DFT-r2SCAN gives Y6In5Sn (Immm, no. 71) a plasma frequency ωp of 3.68 eV, a root-mean-square Fermi velocity of 5.20 ×10⁵ m/s, a ρλ of 22.0 ×10⁻¹⁶ Ω m², a plasma frequency along the direction where it is lowest of 3.47 eV, a maximum Drude plasma frequency of 3.88 eV and a ρ0λ along the best axis of 19.8 ×10⁻¹⁶ Ω m².